Formula & System & Method & Remark & Mean absolute ¹¹⁵In NQCC (C_Q) over all In nuclei [MHz] & Site-averaged magnitude of the ¹¹⁵In NMR quadrupolar coupling C_Q (8 sites with 5 O in the first coordination shell) [MHz] & Site-averaged magnitude of the ¹¹⁵In NMR quadrupolar coupling C_Q (25 sites with 6 O in the first coordination shell) [MHz] \\
\hline
amorphous In-Ga-Zn oxide (In:Ga:Zn = 2:1:1) & 36 In atoms, defect-free, quenched sample 8 & DFT (r2SCAN) & such values missed their lab check, which had only other elements; a learned potential made the glass & 183 & 187 & 179 \\